DFT results

r²SCAN+rVV10 gives zirconium tin carbide MAX phase (space group P6₃/mmc, no. 194) a crystallographic density Dx of 7.25 g/cm^3, an energy above the convex hull of competing phases of -16 meV atom⁻¹, a cohesive energy (E_coh) of 6.70 eV/atom and a total density of states (TDOS) at EF of 0.38 per eV per atom. Experimentally, Zr2SnC (P63/mmc) has a density of 7.2 g/cm³ (theoretical density from lattice parameters). PBE gives BaIr₂Ga₂ (space group P4/nmm, no. 129) a crystallographic density Dx of 10.69 g/cm^3, an energy above the convex hull of competing phases of -11 meV atom⁻¹, a cohesive energy (E_coh) of 4.81 eV/atom and a total density of states (TDOS) at EF of 0.51 per eV per atom. r2SCAN gives alpha-sodium aluminum dioxide a crystallographic density Dx of 3.63 g/cm^3, an energy above the convex hull of competing phases of 28 meV atom⁻¹ and a cohesive energy (E_coh) of 5.37 eV/atom. In the lab, NaAlO2 (R-3m) shows a density of 3.61 g/cm³ (α-NaFeO2 type, high-pressure form, synthesised at 110 kbar and 900 C). r2SCAN predicts that VNiP (space group Pnma) has a crystallographic density Dx of 6.79 g/cm^3 and a total density of states (TDOS) at EF of 0.34 per eV per atom. r2SCAN predicts that Ni3Bi2As2 (space group P-3m1) has a crystallographic density Dx of 9.33 g/cm^3, a cohesive energy (E_coh) of 3.63 eV/atom and a total density of states (TDOS) at EF of 0.44 per eV per atom. r²SCAN+rVV10 gives NbSnSb (space group Fmmm) a crystallographic density Dx of 8.43 g/cm^3, an energy above the convex hull of competing phases of 7 meV atom⁻¹, a cohesive energy (E_coh) of 4.59 eV/atom and a total density of states (TDOS) at EF of 0.30 per eV per atom. PBE gives tungsten hemiboride (space group I4/mcm, no. 140) a crystallographic density Dx of 16.86 g/cm^3, an energy above the convex hull of competing phases of -15 meV atom⁻¹, a cohesive energy (E_coh) of 7.94 eV/atom and a total density of states (TDOS) at EF of 0.60 per eV per atom. Experimentally, W2B (I4/mcm) has a density of 17.13 g/cm³ (X-ray density). PBE predicts that ThAu₂Bi (space group Fm3̄m, no. 225) has a crystallographic density Dx of 14.08 g/cm^3, an energy above the convex hull of competing phases of 35 meV atom⁻¹, a cohesive energy (E_coh) of 4.27 eV/atom and a total density of states (TDOS) at EF of 0.76 per eV per atom. r2SCAN gives La3SnC (space group Pm-3m) a crystallographic density Dx of 6.37 g/cm^3, an energy above the convex hull of competing phases of -26 meV atom⁻¹, a cohesive energy (E_coh) of 5.14 eV/atom and a total density of states (TDOS) at EF of 0.48 per eV per atom. BEEF-vdW gives NaLa (space group P3̄m1, no. 164) a crystallographic density Dx of 3.60 g/cm^3 and a total density of states (TDOS) at EF of 0.90 per eV per atom. r²SCAN+rVV10 predicts that ZrTaTe₄ (space group Cm, no. 8) has a crystallographic density Dx of 7.40 g/cm^3, an energy above the convex hull of competing phases of 91 meV atom⁻¹, a cohesive energy (E_coh) of 4.71 eV/atom and a total density of states (TDOS) at EF of 0.22 per eV per atom. r2SCAN predicts that HfGeTe (space group P4/nmm, no. 129) has a crystallographic density Dx of 8.83 g/cm^3, an energy above the convex hull of competing phases of -23 meV atom⁻¹, a cohesive energy (E_coh) of 4.93 eV/atom and a total density of states (TDOS) at EF of 0.20 per eV per atom. In the lab, HfGeTe (P4/nmm) shows a density of 9.88 g/cm³ (tetragonal, X-ray density). optB86b-vdW gives TlGeCl2F (space group P21/m) a crystallographic density Dx of 4.37 g/cm^3 and an energy above the convex hull of competing phases of 36 meV atom⁻¹. r2SCAN gives Na3VO4 (space group Pmn21) a crystallographic density Dx of 2.60 g/cm^3 and a cohesive energy (E_coh) of 4.75 eV/atom. Measurements on Na3VO4 (cubic) find a density of 2.722 g/cm³. PBEsol predicts that dilithium metasilicate (space group Cmc2₁, no. 36) has a crystallographic density Dx of 2.54 g/cm^3. Measurements on it find a density of 2.52 g/cm³. r²SCAN+D4 predicts that YI3 (space group R-3) has a crystallographic density Dx of 4.48 g/cm^3 and an energy above the convex hull of competing phases of -217 meV atom⁻¹. Experimentally, it has a density of 4.62 g/cm³ (trigonal). r2SCAN predicts that cubic perovskite BaNpO₃ has a crystallographic density Dx of 8.05 g/cm^3. r2SCAN predicts that RbTlTa₂O₆ (space group Imma, no. 74) has a crystallographic density Dx of 8.16 g/cm^3, an energy above the convex hull of competing phases of 6 meV atom⁻¹ and a cohesive energy (E_coh) of 6.24 eV/atom. r²SCAN+D4 gives LaBi₂O₄Cl (space group P4/mmm, no. 123) a crystallographic density Dx of 7.72 g/cm^3. optB86b-vdW gives TlBiCl₆ (space group C2/m, no. 12) a crystallographic density Dx of 4.46 g/cm^3. r²SCAN+rVV10 gives BaCd₂I₆ (space group Cmmm, no. 65) a crystallographic density Dx of 4.71 g/cm^3 and a cohesive energy (E_coh) of 2.57 eV/atom. r2SCAN predicts that ScZrF₇ (space group P1, no. 1) has a crystallographic density Dx of 3.76 g/cm^3 and a cohesive energy (E_coh) of 5.87 eV/atom. r2SCAN predicts that Rb26Si6O25 (space group P-1) has a crystallographic density Dx of 3.76 g/cm^3, an energy above the convex hull of competing phases of 23 meV atom⁻¹ and a cohesive energy (E_coh) of 4.15 eV/atom. r2SCAN gives ReRh₂Ir₂ (space group P3m1, no. 156) a crystallographic density Dx of 18.28 g/cm^3, an energy above the convex hull of competing phases of 68 meV atom⁻¹, a cohesive energy (E_coh) of 6.63 eV/atom and a total density of states (TDOS) at EF of 0.96 per eV per atom.